Calculated properties

[PBEsol] InN, Mn(In) defect, site fraction 1/18 (remark: doubtful: the moment doesn't fit the electron count, so bands are partly filled on this k-mesh): net μ_spin per cell = 3.482 Bohr magnetons, largest single-site spin moment (m_max) = 2.757 Bohr magnetons
[r2SCAN] β-MgMoO4 in C2/m, Au substituting for Mg (site 2 of 2), 1 in 4: net μ_spin per cell = 1 Bohr magnetons, largest single-site spin moment (m_max) = 0.525 Bohr magnetons
[r2SCAN] rhombohedral Sr₃V₂O₈ in R3̄m, P(O) defect (5-fold site), site fraction 1/32: net μ_spin per cell = 1 Bohr magnetons, largest single-site spin moment (m_max) = 0.413 Bohr magnetons
[r2SCAN] zircon-type LuVO₄, In(V) defect, site fraction 1/6: net μ_spin per cell = 2 Bohr magnetons, largest single-site spin moment (m_max) = 0.381 Bohr magnetons
[r2SCAN] elpasolite Rb₂NaCuF₆, Ag(Cu) defect, site fraction 1/4: net μ_spin per cell = 4 Bohr magnetons, largest single-site spin moment (m_max) = 1.151 Bohr magnetons
[rev-vdW-DF2] orthorhombic Ca₂CdAs₂ in Cmc2₁, neutral V(As) defect (8-fold site), 30-atom supercell (remark: doubtful: the moment doesn't fit the electron count, so bands are partly filled on this k-mesh): net μ_spin per cell = 0.857 Bohr magnetons, largest single-site spin moment (m_max) = 0.063 Bohr magnetons
[optB88-vdW] tetragonal Ba₂AgSbO₆ in I4/m, neutral V(Sb) defect, 50-atom supercell: net μ_spin per cell = 2.996 Bohr magnetons, largest single-site spin moment (m_max) = 0.440 Bohr magnetons
[HSE06] Ga6Al2P3As5 in Pm, neutral Al-on-P antisite (site 1 of 3), 32-atom cell (remark: doubtful: the k-mesh, or the interpolation on it, may be too coarse): net μ_spin per cell = 0.000 Bohr magnetons, largest single-site spin moment (m_max) = 0.000 Bohr magnetons